Computed values

r²SCAN predicts that Cu4ZnCdSi2S4Se4 in #1 (-0.5% strain applied along the [010] axis) has a maximum distance from S to its first-shell neighbors of 2.541 Å and an average strain perpendicular to the loading direction of 0.151 %.

r²SCAN predicts that BeHg4Se3S2 in #44 has a maximum distance from S to its first-shell neighbors of 2.564 Å.

HSE06+D3 gives diarsenic trisulfide (As2S3) in #2 (+0.5% strain applied along the [010] axis) a maximum distance from S to its first-shell neighbors of 2.264 Å and an average strain perpendicular to the loading direction of -0.109 %.

GGA-PBEsol gives Sn5SSe4 in C2/m (at 1.5 GPa) a maximum distance from S to its first-shell neighbors of 2.878 Å and a ΔV/V_0 of -2.477 %.

r2SCAN+D3(BJ) gives C10H4Bi2S2 in P21/c (+2% biaxial strain in the (001) plane) a maximum distance from S to its first-shell neighbors of 1.745 Å and a strain perpendicular to the (001) plane of -1.084 %.

r²SCAN gives AgHgSI in #51 (+1.6% isotropic strain within the (001) plane) a maximum distance from S to its first-shell neighbors of 2.557 Å and a strain perpendicular to the (001) plane of -2.291 %.

r²SCAN predicts that Ag2SiS3 in P21/c (+3% biaxial strain in the (001) plane) has a maximum distance from S to its first-shell neighbors of 2.182 Å and a strain perpendicular to the (001) plane of -3.494 %.

r2SCAN+D3(BJ) predicts that C10H4N2S2 in P21/c (+1% biaxial strain in the (010) plane) has a maximum distance from S to its first-shell neighbors of 1.729 Å.

r2SCAN+D3(BJ) predicts that elemental sulfur (S) in #14 (-3.6% isotropic strain within the (100) plane) has a maximum distance from S to its first-shell neighbors of 2.193 Å and a strain perpendicular to the (100) plane of 4.385 %.

r2SCAN+D3(BJ) gives tetraphosphorus nonasulfide (P4S9) in #14 (-2% strain applied along the [100] axis) a maximum distance from S to its first-shell neighbors of 2.118 Å.

r²SCAN gives Mn2TiS4 in #8 (-1.6% isotropic strain within the (001) plane) a maximum distance from S to its first-shell neighbors of 2.619 Å and a strain perpendicular to the (001) plane of 1.138 %.

GGA-PBEsol gives Cu2CoSnS4 in Fmm2 (-1% uniaxial strain along [010]) a maximum distance from S to its first-shell neighbors of 2.474 Å and an average strain perpendicular to the loading direction of 0.341 %.

r²SCAN predicts that V5S8 in C2/m (+1.5% biaxial strain in the (100) plane) has a maximum distance from S to its first-shell neighbors of 2.525 Å and a strain perpendicular to the (100) plane of -0.730 %.

HSE06+D3 predicts that NbS3-I in P-1 (-0.8% biaxial strain in the (001) plane) has a maximum distance from S to its first-shell neighbors of 2.632 Å and a strain perpendicular to the (001) plane of 0.499 %.

r²SCAN gives Pb4SSe2Te in #12 (-0.75% isotropic strain within the (001) plane) a maximum distance from S to its first-shell neighbors of 3.059 Å and a strain perpendicular to the (001) plane of 0.595 %.

r2SCAN+D3(BJ) predicts that C14H12O8S4 in P-1 (at 3 GPa) has a maximum distance from S to its first-shell neighbors of 1.752 Å and a ΔV/V_0 of -15.30 %.

HSE predicts that Ag4In4Se5S3 in #1 (+2% isotropic strain within the (001) plane) has a maximum distance from S to its first-shell neighbors of 2.620 Å and a strain perpendicular to the (001) plane of -2.099 %.

HSE predicts that chalcostibite copper antimony disulphide (external pressure of 3 GPa) has a maximum distance from S to its first-shell neighbors of 2.428 Å and a ΔV/V_0 of -5.291 %.

r2SCAN+rVV10 predicts that PdS6Br2 in #2 has a maximum distance from S to its first-shell neighbors of 2.296 Å.

HSE06+D3 predicts that C10H8N2S2 in #14 (external pressure of 4 GPa) has a maximum distance from S to its first-shell neighbors of 1.732 Å and a ΔV/V_0 of -17.96 %.

HSE predicts that ordered Mg0.5Zn0.5S in #26 (-1.2% strain applied along the [010] axis) has a maximum distance from S to its first-shell neighbors of 2.450 Å and an average strain perpendicular to the loading direction of 0.392 %.

GGA-PBEsol gives U2CoS5 in #15 (+4.5% isotropic strain within the (001) plane) a maximum distance from S to its first-shell neighbors of 2.787 Å and a strain perpendicular to the (001) plane of -3.298 %.

r²SCAN predicts that Sn6S5 in C2/m (+1.6% uniaxial strain along [001]) has a maximum distance from S to its first-shell neighbors of 3.360 Å and an average strain perpendicular to the loading direction of -0.681 %.

HSE06+D3 gives InSH in #6 (-1% strain applied along the [001] axis) a maximum distance from S to its first-shell neighbors of 2.515 Å and an average strain perpendicular to the loading direction of 0.258 %.